DFT results

According to SevenNet-0 (machine-learned potential), La2RuAlO6 (space group I4/m, #87) (ε_biax = -0.5% in the (001) plane) has a mean atomic volume of 11.9 Å3/atom.
At the PBE level, AlGa3P4 (space group P-43m, #215) shows a mean atomic volume of 20.9 Å3/atom.
According to PBEsol, TaP (space group P63/mmc, #194) has a mean atomic volume of 15.5 Å3/atom.
At the PBEsol level, Nb2CrMnP2 (space group Pmn21, #31) shows a mean atomic volume of 13.0 Å3/atom.